DFT results

According to PBEsol, Mg2Sc6O (space group Fm-3m) (at 4.5 GPa) has a calculated energy band gap of 0.00 eV.
According to HSE06, the Ca-Au-Zn compound Ca<sub>2</sub>AuZn<sub>2</sub> (space group Immm) has a calculated energy band gap of 0.00 eV.
According to r2SCAN, Ti2Mn2Rh2AlGe (space group P-4m2) has a calculated energy band gap of 0.00 eV.
As measured, Pb0.5Sr0.5TiO3 (alloy) has an optical gap of 3.55 eV (film). At the PBEsol level, PbSrTi<sub>2</sub>O<sub>6</sub> (lead strontium titanium oxide) (space group I-42m) (pressure: 4 GPa) shows a calculated energy band gap of 1.83 eV.
According to HSE06, In<sub>2</sub>Al<sub>10</sub>AsP<sub>7</sub>Sb<sub>4</sub> (space group Cm) has a calculated energy band gap of 0.77 eV.
At the PBEsol+DMFT level, Co<sub>4</sub>Pt<sub>6</sub>Ni<sub>2</sub>CuAu<sub>3</sub> (space group P1) shows a calculated energy band gap of 0.00 eV.
According to HSE06+D3, C<sub>7</sub>H<sub>4</sub>BrNO (space group P2<sub>1</sub>) has a calculated energy band gap of 3.63 eV.
According to evGW0@r2SCAN, W<sub>2</sub>CrSe<sub>4</sub>Te<sub>2</sub> (space group P3m1) has a calculated energy band gap of 0.71 eV.
In experiments on unstrained NaF (Fm-3m), the band gap is 11.5 eV (approximate). According to PBEsol, rock-salt NaF ((001) biaxial strain, ε = +1.6%) has a calculated energy band gap of 6.05 eV.
At the HSE06+D3(BJ) level, Sn3Se4Te2 (space group P3m1) (at 3 GPa) shows a calculated energy band gap of 0.00 eV.
According to HSE06, Al<sub>2</sub>TaC<sub>2</sub> (aluminum tantalum carbide) (space group C2/m) (chemically ordered, C2/m) has a calculated energy band gap of 0.00 eV.
According to HSE06, ordered Ba<sub>0.25</sub>Ca<sub>0.75</sub>O (space group Cmmm) (pressure: 4.5 GPa) has a calculated energy band gap of 4.26 eV.
According to LC-ωPBE, ordered Cs<sub>2</sub>SeTe<sub>0.5</sub>S<sub>1.5</sub> (space group P1) (ordered, space group P1, 25% unlike pairs) (remark: doubtful: a label or description may not fit the structure that was computed) has a calculated energy band gap of 6.88 eV.
At the PBEsol level, ScNiNO (space group Pmmm) shows a calculated energy band gap of 0.00 eV.
At the HSE06 level, Si<sub>2</sub>GeC<sub>3</sub> (space group Cm) shows a calculated energy band gap of 2.54 eV.
According to HSE06, ordered Sn<sub>0.375</sub>Ge<sub>0.3125</sub>Si<sub>0.3125</sub> (space group P3m1) ((0001) biaxial strain, ε = +2%) has a calculated energy band gap of 0.00 eV.
According to r2SCAN+D3(BJ), HfTe (hafnium telluride) (space group P4/nmm) ((001) in-plane biaxial strain of +3.6%, no out-of-plane cell relaxation) has a calculated energy band gap of 0.00 eV.
At the GW (G0W0@HSE06) level, CdIn2GeP4 (space group I-42m) shows a calculated energy band gap of 1.71 eV.
As measured, unstrained Mn3B4 (Immm) has a band gap of 0 eV (metallic, no gap). According to PBEsol, Mn<sub>3</sub>B<sub>4</sub> (manganese boride) (space group Immm) ((100) biaxial strain, ε = -0.8%) has a calculated energy band gap of 0.00 eV.
At the HSE06 level, SbB3P3As (space group Cm) shows a calculated energy band gap of 0.00 eV.
At the HISS level, full-Heusler DyPd₂Pb shows a calculated energy band gap of 0.00 eV.
According to TASK, PbCd<sub>3</sub>S<sub>4</sub> (lead cadmium sulfide) (space group Cc) has a calculated energy band gap of 2.41 eV.
At the r2SCAN+D3(BJ) level, HfSn<sub>3</sub>SSe<sub>7</sub> (space group P3m1) shows a calculated energy band gap of 0.77 eV.
According to r2SCAN, the Mo-Ir-Pt compound Mo<sub>2</sub>IrPt<sub>5</sub> (space group Amm2) ((001) biaxial strain, ε = +1%) has a calculated energy band gap of 0.00 eV.
According to HSE06, PdGe<sub>2</sub> (palladium germanide) (space group Cmce) (under uniaxial strain of +4.5% in the [001] direction, other dimensions fixed) has a calculated energy band gap of 0.00 eV.
According to v2-sregTM, ordered Si<sub>0.375</sub>Ge<sub>0.625</sub> (space group R3m) ((0001) biaxial strain, ε = +3%) has a calculated energy band gap of 0.17 eV.
At the HSE06 level, NiAs-type ScTe (space group P63/mmc) (-2.4% uniaxial strain along [11-20]) shows a calculated energy band gap of 0.00 eV.
At the evGW0@PBEsol level, InGa<sub>3</sub>Al<sub>2</sub>N<sub>6</sub> (indium gallium aluminum nitride) (space group C222) ((001) in-plane biaxial strain of -3%, no out-of-plane cell relaxation) shows a calculated energy band gap of 3.42 eV.
At the HSE06 level, HfTi7O16 (space group P1) (-1% uniaxial strain along [001]) shows a calculated energy band gap of 3.92 eV.
According to HSE06, the Sc-Zn compound Sc<sub>6</sub>Zn<sub>7</sub> (space group R-3m) has a calculated energy band gap of 0.00 eV.
At the DD-RSH-CAM level, MgTiN<sub>2</sub> (magnesium titanium nitride) (space group I-42d) shows a calculated energy band gap of 3.81 eV.
According to PBEsol+D3(BJ), C<sub>7</sub>H<sub>7</sub>NO<sub>3</sub>S (space group P-1) (pressure: 4 GPa) has a calculated energy band gap of 1.40 eV.